First-principles data

W-substituted orthorhombic Pca2_1 Hf0.5Zr0.5O2 (W on 6.25% of cation sites) compensated by vacancies on 3.12% of cation sites, stress-free, one SQS (Zr15Hf14W2O64), homogeneous switching, polar layers become spacers and spacers become polar
functional: r²SCAN+rVV10
remark: not checked against measurements; another path to the same state is lower
polarization reversal barrier: 87.8 meV per formula unit

B impurity in a Σ3 [1-10](112) symmetric tilt boundary of FCC Ir, 1.38 solute atoms/nm²
functional: GGA-PBEsol
remark: the same calculation in r2SCAN missed its lab check
energy change on moving the solute from its most stable bulk Ir site to the most stable segregation site (negative if bound): -1.73 eV

amorphous HfO2 with 6.7 OH/nm², reaction O-H* + HfCl4 → O-HfCl3* + HCl at a full inhibitor layer of aniline (bound by aniline + OH* → C6H6N* + H2O; 4.2 per nm²), 1.19 nm² periodic slab model
functional: ωB97M-V//r²SCAN+rVV10
remark: not checked against measurements; one patch of a glass that a learned potential made
apparent activation energy relative to the separated reactants: 0.26 eV
activation energy from the adsorbed state: 0.95 eV
shift of the transition-state energy by the inhibitor, inhibited less uninhibited surface, each at its best site: 1.86 eV
reaction energy with the products still adsorbed, referenced to the separated reactants: -1.05 eV
ΔE_rxn (separated reactants → separated products): -0.79 eV

gaseous MoBr2(CO)4, name: dibromotetracarbonylmolybdenum
functional: binary-encounter-Bethe (BEB) theory on Hartree-Fock orbitals with an ωB97M-V threshold
remark: not checked against measurements; Hartree-Fock's electronic state may differ from DFT's
maximum total ionisation cross section by electron impact: 21.7 Å²
peak position of the electron-impact ionization cross section: 79 eV

a shorted capacitor of polar (Pca21) Hf0.5Zr0.5O2 (001) between Mo(110) electrodes, 8 cation planes thick, ordered alloy, bcc Mo strained to fit the film, abrupt single-domain model, polarization counted from cubic fluorite, with La in place of all the outermost cations and 1/2 O removed for each outermost cation at its top interface
functional: r²SCAN+rVV10
remark: not checked against measurements
interface-averaged electron Schottky barrier in the up-polarized state minus that in the down-polarized state: -0.32 eV
E_up − E_down per unit area: -0.45 J m-2
top-electrode voltage that equalises the energies of the two polarisation states (to first order): 0.45 V

clean (110)-oriented RuAl surface, C atom (in CO; bonded to O, and to Ru of the surface) of reacted W(CO)6 (split into C4O4W (on Al and Ru) and 2 × CO (on Ru)), 1.00 nm⁻² coverage
functional: r²SCAN+rVV10
remark: other products may be lower
C–O bond length: 1.15 Å
bond length between adsorbate C and surface Ru: 1.87 Å
perpendicular height above the outermost heavy atom of the adsorbate-free substrate: 2.0 Å

amorphous Ga-Zn oxide (Ga:Zn = 5:1), O atom (bonded to 3 Ga; 3.67 Å from the defect) at an O vacancy holding one H (charge +1; as H on metal; the missing O was bonded to 3 Ga; nearest metals Ga at 2.0 Å, Ga at 2.4 Å, Ga at 2.5 Å, Ga at 3.1 Å and Zn at 3.5 Å)
functional: LAK on r²SCAN geometries
remark: such values missed their lab check; a learned potential made the glass
¹⁷O quadrupolar coupling constant C_Q: 4.75 MHz

2×1-reconstructed (100) face of silicon with one hydrogen atom chemisorbed on every dimer atom, band of the skeletal bend at B bonded to two Cl and Si (mixed with the skeletal bend at Si bonded to B and three Si; motion of the slab's own bonds; one mode per cell) at the reacting site after the step Si-H* + BCl3 → Si-BCl2* + HCl, slab model with a cell area of 1.2 nm²
functional: GGA-PBEsol
remark: not checked against measurements; the product may have lower forms; less sure, as it couples to atoms that were held; rough, from few k-points
sum of the two in-plane components of the infrared intensity per cell: 27 km/mol